Calculated properties

fluorinated wurtzite-phase ZnO(10-10) carrying 11.9 F/nm², surface Zn atom (bonded to 2 O and F, and to Cl of the adsorbate; 1.2 Å below the adsorbate-free surface's top heavy atom) beside reacted SiH2Cl2 (split into ClFH2Si (with F from the slab, with no bond to the surface) and Cl (on Zn)), at a coverage of 0.75/nm² | PBEsol ΔSCF on r2SCAN+rVV10 geometries (remark: its lab check passed, but had no case like this; the surface is metastable, as it has a lower form; its calibration, in a metal, may not carry over; other products may be lower) | Zn 2p3/2 core-level binding energy (CLBE, from the surface's pre-adsorption vacuum level, aligned to one measured peak): 1028.04 eV